DFT results

According to r2SCAN ΔSCF on r2SCAN+rVV10 geometries, an F atom (bonded to Mo; F-Mo 1.83 Å) of intact adsorbed MoF6 on fluorinated monoclinic HfO2(001), with 7.6 bridging F per nm² (coverage 0.95 per nm²) (remark: its lab check passed, but had no case like this; one of several forms of this termination; the surface is metastable, as it has a lower form; partly dissociated, with a bond stretched by over 18%; at best metastable, as a reacted form is lower; less sure, as electrons probably drifted into a level that the hole pulls down) has a F 1s core ionization energy (relative to the vacuum level of the surface with no adsorbate, calibrated using one experimental peak) of 691.04 eV.
According to r2SCAN ΔSCF on r2SCAN+rVV10 geometries, an F atom (in F4S, which has no bond to the surface; bonded to S; accepting an H bond from N; one of 2 alike) of reacted SF6 (split into F4S (with no bond to the surface) and 2 × F (on Si)) on (2×1)-reconstructed Si(100) surface with one Si–NH2 and one Si–H per dimer, all Si–NH2 on the same side of the row (surface coverage 0.85 nm⁻²) (remark: its lab check passed, but had no case like this; other products may be lower) has a F 1s core ionization energy (relative to the vacuum level of the surface with no adsorbate, calibrated using one experimental peak) of 690.33 eV.
At the RPBE ΔSCF on r2SCAN+rVV10 geometries level, an F atom (bonded to C; one of 2 alike) of intact adsorbed CF2 on bare Al(111) (coverage 0.91 per nm²) (remark: its lab check passed, but had no case like this; at best metastable, as a reacted form is lower) shows a binding energy of the F 1s photoemission line (zero at the Fermi level, calibrated using one measured line) of 685.63 eV.
At the PBEsol ΔSCF on r2SCAN+rVV10 geometries level, an F atom (bonded to Si of the surface; F-surface Si 1.57 Å) of reacted MoF6 (split into F3Mo (on N) and 3 × F (on Si)) on pristine (0001) facet of β-phase Si3N4 (surface coverage 0.67 nm⁻²) (remark: its lab check passed, but had no case like this; the surface is metastable, as it has a lower form; other products may be lower) shows a F 1s core ionization energy (relative to the vacuum level of the surface with no adsorbate, calibrated using one experimental peak) of 691.63 eV.